KHgSbS3 (space group C2/c), (001) surface, ending in K over Sb by r2SCAN+rVV10 -> tensile surface stress τ averaged over in-plane directions -0.1 N/m
Al14Ca13 (space group C2/m), V_{Al}^0 center, 8j site at (0.16, 0.37, 0.58), Al-rich conditions by DFT (r2SCAN) -> formation energy of the unrelaxed defect 1.21 eV
corundum Al2O3, diffusion of interstitial Cu, charge state +2, unpaired electrons: 1 by RPA+ on r2SCAN's orbitals (remark: this method missed its lab check) -> barrier to long-range migration in 3D 2.24 eV
FeBa2O4 (space group P21/c), (010) slab, top layer BaO, then BaO by r2SCAN+U -> outward displacement of the outermost O atoms relative to the slab centre -0.17 angstrom, outward displacement of the outermost Ba atoms relative to the slab centre -0.21 angstrom
CaMn(HAsO4)2·2H2O (space group P-1) by r2SCAN+U+rVV10 -> E_vac − E_CBM (monolayer) 2.21 eV, out-of-plane distance between a layer's outermost nuclei 7.66 angstrom, interlayer d-spacing of the bulk 7.45 angstrom, closest interlayer contact distance 1.56 angstrom
ThNI (space group P4/nmm), Nd_{Th} center by r2SCAN+rVV10 with HSE06 band edges (remark: 4f levels left out) -> (3+/-) level relative to the valence band maximum 0.71 eV, (3+/-) level's depth below the conduction band minimum 3.00 eV
Cs2ZrF6 (space group P-3m1), Sc on Zr's site by r2SCAN with HSE06 band edges (remark: further charges may be stable) -> acceptor ionization energy (0/-) 3.52 eV, (0/-) level's depth below the conduction band minimum 5.69 eV
GaScSr2S5 (space group Cmc21), Li_{Sr} center, on the 4a site, fractional coordinates 0, 0.12, 0 by r2SCAN with HSE06 band edges (remark: further charges may be stable) -> (+/-) level relative to the valence band maximum 0.68 eV, (+/-) level's depth below the conduction band minimum 2.25 eV
Mg2SrN2 (space group P-3m1), Sr_{Mg} center, under the most favorable growth conditions for the defect by r2SCAN with HSE06 band edges -> formation energy (charge +1, Fermi level at VBM) 1.16 eV, formation energy (charge 0, Fermi level at VBM) 1.59 eV
CoCu2Sr2O2S2 (space group I4/mmm) by DFT (r2SCAN) -> calculated smallest valence-to-conduction band separation at the same k-point 1.41 eV
Sn0.636Zr0.364Se2 (space group P-3m1), random alloy by r2SCAN+rVV10 -> mixing enthalpy 43.2 meV per atom, regular solution parameter Ω 0.560 eV per shared site, mass per unit volume 5.60 g/cm^3, V/V_Vegard − 1 1.1 %
ScCrO3 (space group Pnma), (001) surface, ending in O over 2 O and Sc, from the bulk band edges by hybrid DFT (HSE06) -> ionization energy 6.0 eV
Nb0.75Mo0.25Se2 (space group P63/mmc), random solid solution by r2SCAN+rVV10 -> average Mo–Se nearest-neighbor distance 2.56 angstrom, average Nb–Se nearest-neighbor distance 2.60 angstrom
NbAg3Se2S2 (space group Cmm2), Ag_{Nb} center by hybrid DFT (HSE06) (remark: further charges may be stable) -> (2-/3-) level relative to the valence band maximum 2.14 eV, (2-/3-) level's depth below the conduction band minimum 0.15 eV
AlGeP (space group P3m1), (11-20) slab, top layer AlGeP, then AlGeP by DFT (r2SCAN) -> bulk CBM minus lowest unoccupied surface-state energy 0.60 eV, tensile surface stress τ averaged over in-plane directions 0.6 N/m
trigonal Se (space group P3121), F on Se's site by r2SCAN+rVV10 with HSE06 band edges -> E_ZPL (hole capture, initial charge -1) 0.79 eV, relaxation energy for hole capture in charge state -1 0.22 eV, average phonon energy for hole capture in charge state -1 15 meV, lower limit on the Huang–Rhys factor for hole capture by a center of charge -1 15.1, classical hole capture barrier (q = -1) 0.36 eV, emission peak energy for radiative hole capture in charge state -1 0.56 eV